Calculated properties

## Au1 Mg1 Pd2 in P4₂/mmc, tetragonal, keeping the Pd₂AuTl lattice
DFT-r2SCAN results
nearest-neighbor distance averaged over all atoms: 2.811 Å
average nearest-neighbor distance at the 14-coordinate Mg site: 3.009 Å

## HfTi4N in C2/c, +3.6% biaxial strain in the (010) plane, other dimensions held
DFT-r2SCAN results
nearest-neighbor distance averaged over all atoms: 2.252 Å
d_min(Hf–first shell): 3.014 Å
longest Hf bond length in the first coordination shell: 3.250 Å

## Ge3 Ni1 Pt2 Zr3 in P3m1, trigonal, (11-20) in-plane biaxial strain of +1%, no out-of-plane cell relaxation
DFT-HSE06 results
nearest-neighbor distance averaged over all atoms: 2.600 Å
d_min(Pt–first shell): 2.642 Å
longest Pt bond length in the first coordination shell: 2.710 Å

## Cu6 Mo1 O8 in Pm-3, cubic, under uniaxial strain of -3.6% in the [110] direction, other dimensions fixed
DFT-r2SCAN results
nearest-neighbor distance averaged over all atoms: 1.925 Å
d_min(Mo–first shell): 2.128 Å
longest Mo bond length in the first coordination shell: 2.147 Å

## Al1 Ca2 Pt2 in Immm, orthorhombic, under uniaxial strain of +1.5% in the [001] direction, other dimensions fixed
DFT-r2SCAN results
nearest-neighbor distance averaged over all atoms: 2.740 Å
d_min(Al–first shell): 2.517 Å
longest Al bond length in the first coordination shell: 2.517 Å

## Cd1 Cs4 Ge2 Mg1 in C2/m, monoclinic, keeping the Cs₄MgCdPb₂ lattice
DFT-r2SCAN results
nearest-neighbor distance averaged over all atoms: 3.363 Å
average nearest-neighbor distance at the 2-coordinate Ge site: 2.644 Å

## Na4 O5 Se1 in I4, tetragonal, keeping the Na₄TeO₅ lattice
DFT-HSE06 results
nearest-neighbor distance averaged over all atoms: 1.971 Å
average nearest-neighbor distance at the 5-coordinate Se site: 1.753 Å

## F1 I1 Pb1, 2D sheet, uniaxially strained in-plane by -1%, normal to a shortest lattice vector
DFT-PBEsol results
nearest-neighbor distance averaged over all atoms: 2.793 Å
thickness t measured between outermost atomic centres: 6.170 Å
d_min(F–first shell): 2.525 Å
longest F bond length in the first coordination shell: 2.540 Å
in-plane strain perpendicular to the loading direction: 0.245 %